{"compound": "GaAlBi₂ intermetallic", "space_group": "No. 160", "system": "point defect V_Bi[0] (next to 3 Al and 1 Ga), 28-atom supercell", "method": "WC", "density of electronic states g(E) within roughly 0.4 eV on either side of the Fermi level [states/eV per atom]": 0.362}
{"compound": "Sn₂GeSi", "space_group": "No. 6", "system": "point defect Snᵢ[0], 24-atom supercell", "method": "r2SCAN", "greatest distance moved by any host atom [Å]": 2.713}
{"compound": "HfZr₃NbN₅ (hafnium zirconium niobium nitride)", "space_group": "No. 160", "system": "point defect V_N[0] (site 4 of 5), 30-atom supercell", "method": "PBEsol", "density of electronic states g(E) within roughly 0.4 eV on either side of the Fermi level [states/eV per atom]": 0.336}
{"compound": "Au₂Zn₃ intermetallic", "space_group": "No. 164", "method": "r²SCAN+D3(BJ)", "volume [Å³/atom]": 17}